Computed values

According to r2SCAN+rVV10, the reaction Si2Cl6(g) → Si2Cl5* + Cl* (dissociative adsorption; the two halves go to the two atoms of one dimer) at whichever two nearby dimer atoms give the lowest path (bare Si and bare Si) on clean Si(001)-(2×1) surface (2.36 nm² supercell) has a zero-point correction to the activation barrier (from the adsorbed state) of 0.00 eV, a zero-point correction to the transition-state energy (relative to the separated reactants) of 0.01 eV, a zero-point correction to the adsorption energy before reaction of 0.00 eV and a zero-point correction to the reaction energy (from the separated reactants to the product) of 0.04 eV.
At the PBEsol ΔSCF on r2SCAN+rVV10 geometries level, a surface Si atom (bonded to 4 O, and to C of the adsorbate; 1.0 Å below the adsorbate-free surface's top heavy atom) beside intact adsorbed AlMe3 on dried a-SiO2 with strained, exposed Si atoms and 1.4 free OH groups per nm² (adsorbed at a surface density of 0.69 × 10¹⁴ per cm²) (remark: its lab check passed, but had no case like this; one small patch, and a learned potential made the glass; the surface is metastable, as it has a lower form; partly dissociated, with a bond stretched by over 18%; at best metastable, as a reacted form is lower) shows a core-level Si 2p3/2 binding energy (from the vacuum level of the adsorbate-free surface, calibrated to one measured line) of 108.69 eV and a core-level Si 2p3/2 binding-energy shift (relative to the substrate's own line) of 0.12 eV.
According to DFT (PBEsol), a 2-atom Ag cluster on bare Ge(100), with buckled dimers (p(2×2)) (lowest form found, unreacted with the surface) (remark: the same calculation in r2SCAN+rVV10 missed its lab check; may include a change of the surface itself) has a binding energy per atom against isolated adatoms (positive if bound) of 0.35 eV and an energy to detach one atom as an isolated adatom of 0.70 eV.
According to HSE06//r2SCAN+rVV10, amorphous HfO2, initial OH coverage 6.7 nm⁻², adsorbed HF amount 0.8 nm⁻² (1.20 nm² supercell) (remark: a rebuilt layer, which a real surface needn't reach; one patch of a glass that a learned potential made) has a highest occupied level of the slab (relative to vacuum) of -6.34 eV and a lowest unoccupied level of the slab (relative to vacuum) of -1.10 eV.
At the PBE0-D3(BJ) on r2SCAN+rVV10 geometries level, the reaction Ga-O + HF → Ga-F + H-O of one molecule with one Ga-O bond in amorphous InGaZnO4 (at one 1.89 Å bond picked for a low product, with the attacked Ga bonded to 5 O, and the leaving O to 2 Ga and 1 Zn at angles of 96° and 149° to the bond) (remark: a learned potential made the glass; the molecule falls apart with no barrier; the attacked bond doesn't fully break) shows a calculated gap of the cell at Γ (in the product) of 3.32 eV.
At the hybrid DFT (HSE06) level, Ge migration by the interstitial mechanism in cubic Y2O3 (space group Ia-3) (path: the lowest for long-range travel, charge 0) (remark: a rival form or path lies close; not checked against measurements) shows a migration volume (positive if pressure raises the barrier) of 1.6 Å³, a slope of the migration barrier with tensile biaxial strain in the (001) plane (minimum over orientations) of -148 meV/%, a slope of the migration barrier with tensile biaxial strain in the (001) plane (maximum over orientations) of 145 meV/%, a slope of the migration barrier with tensile strain under uniaxial stress along [110] (minimum over orientations) of -83 meV/% and a slope of the migration barrier with tensile strain under uniaxial stress along [110] (maximum over orientations) of 104 meV/%.
According to hybrid DFT (HSE06), Pb on Zn's site in Zn2SnO4 (space group P4122) (on the 4c site with 4 O neighbours at a mean 1.99 Å, with the pure elements as reservoirs) (remark: not checked against measurements) has a formation energy with Fermi level in mid gap of 2.00 eV, a most stable charge with Fermi level in mid gap of 1 e, a formation energy with Fermi level at valence band top (charge +2) of -1.25 eV, a formation energy with Fermi level at valence band top (charge +1) of 0.34 eV and a formation energy with Fermi level at valence band top (charge 0) of 2.25 eV.
According to DFT (r2SCAN), cubic C (space group Fd-3m, #227) (stretched along [111] with all other stress components relaxed to a constant 2 GPa hydrostatic tension, stress and strain in excess of their hydrostatic values) has a strain enthalpy (at 1% tensile strain) of 2.1 meV/atom, a strain enthalpy (at 2.5% tensile strain) of 12.6 meV/atom, a strain enthalpy (at 5% tensile strain) of 47.4 meV/atom, a strain enthalpy (at 7.5% tensile strain) of 99.9 meV/atom, a strain enthalpy (at 10% tensile strain) of 165.0 meV/atom and a strain enthalpy (at 12.5% tensile strain) of 237.2 meV/atom.